With HSE06+D3(BJ), we obtain for Sn substituting for As in As2O3 (C2) (1 in 12) a substitution energy of 0.9 eV. With HSE06, we obtain for a bismuth-for-silicon substitution in tetragonal InLa2Si2 (P4/mbm, #127) (substituted fraction x = 1/12) a substitution energy of 0.3 eV.